Computed values

Within HSE, a Ge dangling bond (backed by three Ge) with added O near the interface of GeO2 on Ge(001) (1.4 Å into the Ge from interface 2) (remark: one site in one model; the passivant also bonds to other atoms) is found to have an integrated spin density in charge state -1 of 0.00 μB, a nearest-neighbour distance of the O atom (O–Ge), q = -1 of 1.746 Å and an atomic charge of O in the intrinsic atomic orbital basis, charge state -1 of -0.80 e.
A Hf atom (bonded to 6 O at 1.97 to 2.20 Å; 4.9 Å into the amorphous HfO2 from the SiO2/HfO2 interface nearest the channel's upper face) in a stack of HfO$_{2}$/SiO$_{2}$ on strained Si$_{0.5}$Ge$_{0.5}$(001) lattice-matched in plane to Si was studied in r2SCAN ΔSCF on HSE06 geometries (remark: atoms' shifts narrowly missed their lab check; one small model of the interface; the alloy is an ordered stand-in; a final state kept from drawing electrons into an empty level; the frozen core made Hf's shifts 21% too large in test molecules), where its Hf 4f chemical shift from the average binding energy in the bulk-like region of the amorphous HfO$_{2}$ equals 0.06 eV.
The band of the In-O stretch of O bonded to Al, Ga and In (mixed with the bend of OH bonded to Al and In; one mode per cell) at the reacting site before the step O-H* + O-AlMe2* → (O)2AlMe* + CH4 (earlier: AlMe3 monomer binds at O-H and loses Me as CH4) on amorphous InGaZnO$_{4}$ with a surface OH density of 6.9 nm⁻² (slab model with a cell area of 1.2 nm²) was studied in GGA-PBEsol (remark: such values missed their lab check in r2SCAN+rVV10; one small patch, and a learned potential made the glass; less sure, as it couples to atoms that were held), where its harm. freq. equals 373 cm^-1.
An O atom (of a hydroxyl; neighbours Ga at 1.95 Å (which has 5 O), Ga at 2.18 Å (5 O); H at 0.965 Å; 0.97 Å from the defect) at interstitial H (charge -1; as a hydroxyl; nearest metals Ga at 2.6 Å, Ga at 2.7 Å, Ga at 2.8 Å, Ga at 2.9 Å and Ga at 3.0 Å) in non-crystalline In-Ga oxide of metal composition In:Ga = 1:5 was studied in r²SCAN (remark: not checked against measurements; a learned potential made the glass; metals trap two of the electrons, and in HSE06 such forms are almost never as stable as charge +1; includes a lasting rearrangement of the glass; without the cell's charged background, about 0.2 eV higher per unit of positive charge; with the core hole its sign may differ), where its initial-state O 1s core-level shift (CLS) from the mean O binding energy in the defect-free film equals -0.16 eV and its initial-state contribution to the O 1s binding energy shift, referenced to the same atom with no defect present equals -0.13 eV.
Interstitial carbon adjacent to a sulfur substitutional in cubic diamond (carbon) (charge +2, atom: C with 3 C at 1.31 to 1.50 Å and 1 S at 1.73 Å, part of the defect) was studied in HSE06 ΔSCF on r2SCAN geometries (remark: such values missed their lab check; one k-point can split like atoms by about 0.3 eV), where its C 1s XPS chemical shift relative to the defect-free host equals 0.29 eV.
Within RPBE, Al diffusion along the (11$\bar{2}$1)[1$\bar{1}$00] symmetric tilt grain boundary in hcp Ru (remark: the same calculation in r2SCAN missed its lab check) is found to have a ΔE$_{seg}$ (reference: most stable solute site in bulk Ru, negative = segregation favored) of -0.53 eV.
Within r²SCAN, one impact of a neutral 5 eV O atom on reconstructed β-Si$_{3}$N$_{4}$(0001) surface, free of adsorbates (perpendicular impact, aimed 1.78 Å laterally from a N atom 0.8 Å beneath the top and 0.46 Å from a Si atom 1.9 Å beneath the top, 0 K slab, at the instant of greatest force on the projectile) (remark: not checked against measurements; one trajectory, not a mean) is found to have a relative potential energy (reference: substrate at rest, projectile far from the surface) of 3.49 eV.
Within HSE06 on r2SCAN+rVV10 geometries, an SnS-type monolayer of SnGeSSe (Ge and S above, Sn and Se below) (relaxed from a polar start) (remark: not checked against measurements) is found to have a valence band top relative to E$_{vac}$ above the layer, at k = 0.76 k$_{X}$ on Γ–X of -5.487 eV and a vacuum-aligned CBM at Y (top-side vacuum reference) of -3.824 eV.
Within HSE06 on r2SCAN geometries, an O atom (bonded to 1 In, 1 Ga and 1 Zn; 3.51 Å from the defect) at an O vacancy (charge +2; the missing O was bonded to 2 In and 1 Ga; nearest metals In at 2.5 Å, Ga at 2.6 Å, In at 2.6 Å, In at 3.2 Å and In at 3.5 Å) in a-In–Ga–Zn–O with cation ratio In:Ga:Zn = 4:1:1 (remark: such values missed their lab check; a learned potential made the glass) is found to have a ¹⁷O quadrupolar coupling constant C_Q of 5.08 MHz.
Within HISS, a regular bond between Si and O near the interface of monoclinic HfO$_{2}$(001) on non-crystalline SiO$_{2}$ (0.6 Å into the amorphous SiO2 from interface 1, total charge 0, reaction: Si-O + a free H atom → Si• + H-O) (remark: one path at one site in one model; the bonds that change differ from those named; not checked against measurements) is found to have an E$_{initial}$ (ref. neutral site + isolated H atom) of 0.02 eV and a relative energy of the final state, neutral site plus free H atom as reference of 0.24 eV.
A silicon-on-hafnium substitution adjacent to a lanthanum-on-zirconium substitution in ordered Hf$_{0.5}$Zr$_{0.5}$O$_{2}$ (Pc) (polar orthorhombic phase, Hf and Zr in alternate (001) planes, charge -1, atom: Zr with 8 O at 2.01 to 2.38 Å, 3.5 Å from the defect) was studied in PBEsol ΔSCF on r2SCAN geometries (remark: such values missed their lab check, which had only other elements), where its Zr 3d XPS chemical shift relative to the defect-free host equals 0.02 eV.
Within ωB97X-D3(BJ), the transition state of the gas-phase ligand exchange Ir(EtCp)(CO)2 + AlCl3 → IrCl(CO)2 + Al(EtCp)Cl2 (singlet path, step 2 of 2) is found to have a separation of the aluminum and carbon atoms between which the reaction forms a bond of 2.00 Å and a Mayer bond order of the Al–C bond formed in the reaction of 1.06.